DFT results

Pnma GdScO3 (001)/F-43m BAs (110) interface / r2SCAN+rVV10 / work of separation 2.40 J/m^2 / shortest film–substrate distance 1.43 angstrom / interface dipole -3.38 eV
Fm-3m TaC (100)/P-3m1 MgCl2 (0001) interface / r2SCAN+rVV10 (remark: this method failed a lab check: work of separation) / work of separation 0.35 J/m^2
Ba (110) coating on wurtzite-type GaN (11−20) / r2SCAN+rVV10 (remark: this method failed its lab check) / work of separation 1.52 J/m^2 / interfacial work of adhesion (bounded above by 2γ of the metal) 0.80 J/m^2 / contact angle 0 °
Pm-3m NiAl (110)/P63/mmc InGaO3 (11-20) interface / r2SCAN+rVV10 (remark: this method failed a lab check: work of separation) / work of separation 1.82 J/m^2
Cmcm HfGe2 (010)/Pm-3m PbTiO3 (110) interface / r2SCAN+rVV10 (remark: this method failed a lab check: work of separation) / work of separation 2.32 J/m^2
P-4m2 Ga2AsP (001) [zincblende (100)]/Fm-3m HoN (100) interface / r2SCAN+rVV10 / work of separation 1.24 J/m^2 / shortest film–substrate distance 1.97 angstrom / interface dipole 1.79 eV
Pnma TiSi (001)/Pmn21 Cu3AsS4 (010) interface / r2SCAN+rVV10 (remark: this method failed a lab check: work of separation) / work of separation 2.22 J/m^2
I41md NbP(101) on C2/m AlNbO4(110) / r2SCAN+rVV10 (remark: this method failed a lab check: work of separation) / work of separation 1.57 J/m^2
F-43m ZnTe(110) on Fm-3m PbTe(100) / r2SCAN+rVV10 / work of separation 0.25 J/m^2 / shortest film–substrate distance 2.73 angstrom / interface dipole 0.40 eV
Im-3m K (100)/I-42m Ag2ZnSnS4 (001) interface / r2SCAN+rVV10 (remark: this method failed a lab check: work of separation) / work of separation 0.80 J/m^2
Fm-3m Co2FeAl (100)/Fdd2 Y3Ge5 (001) interface / r2SCAN+rVV10 / work of separation 4.67 J/m^2 / shortest film–substrate distance 2.34 angstrom / contact potential difference Φ(film) − Φ(substrate) -0.17 eV
R-3m NaScO2 (10-14)/P63/mmc MnTe (10-10) interface / r2SCAN+rVV10 / work of separation 0.26 J/m^2 / shortest film–substrate distance 3.37 angstrom / interface dipole -0.02 eV
W (110) coating on Sn-terminated 211 MAX-type Ti2SnC (0001) / r2SCAN+rVV10 / work of separation 3.52 J/m^2 / interfacial work of adhesion (bounded above by 2γ of the metal) 3.52 J/m^2 / contact angle 96 ° / metal–substrate distance 2.36 angstrom
P-3m1 SiTe2 (10-10)/P21/c LaVO4 (001) interface / r2SCAN+rVV10 (remark: this method failed a lab check: work of separation) / work of separation 0.28 J/m^2
P-6m2 WC (10-10)/I4/mmm Ba3In2O6 (001) interface / r2SCAN+rVV10 (remark: this method failed a lab check: work of separation) / work of separation 0.71 J/m^2
Bi (0001) coating on anti-anatase-type Mo2N (101) / r2SCAN+rVV10 / work of separation 1.37 J/m^2 / contact angle 0 ° / metal–substrate distance 1.75 angstrom
P63/m Nb3Te4 (10-10)/Pna21 MgSiN2 (010) interface / r2SCAN+rVV10 (remark: this method failed a lab check: work of separation) / work of separation 1.06 J/m^2
P63/mmc Zr(0001) on I4/mmm In(101) / r2SCAN+rVV10 / work of separation 2.73 J/m^2 / shortest film–substrate distance 3.11 angstrom / contact potential difference Φ(film) − Φ(substrate) 0.36 eV
F-43m BN (110)/Fd-3m C (110) interface, fit 2 / r2SCAN+rVV10 / work of separation 3.92 J/m^2 / shortest cross-interface distance d_min 1.54 angstrom / interface dipole -0.65 eV
Pm-3m SrMg (110)/Pm-3m Ni3Si (110) interface / r2SCAN+rVV10 / work of separation 2.97 J/m^2 / shortest film–substrate distance 2.61 angstrom / contact potential difference Φ(film) − Φ(substrate) -1.60 eV
K(110) on ZrC(001) (rock salt structure) / r2SCAN+rVV10 / work of separation 0.64 J/m^2 / interfacial work of adhesion (bounded above by 2γ of the metal) 0.26 J/m^2 / contact angle 0 ° / metal–substrate distance 2.95 angstrom
Cmcm TiSi2 (010)/F-43m TiCoSb (110) interface / r2SCAN+rVV10 (remark: this method failed a lab check: work of separation) / work of separation 2.86 J/m^2
I-42d MgGeAs2 (110)/I-42d CdSiAs2 (110) interface / r2SCAN+rVV10 / work of separation 1.58 J/m^2 / shortest cross-interface distance d_min 2.35 angstrom / interface dipole -0.12 eV
F-43m InSb (110)/Amm2 BaTiO3 (010) interface / r2SCAN+rVV10 / work of separation 0.60 J/m^2 / shortest film–substrate distance 2.14 angstrom / interface dipole 0.65 eV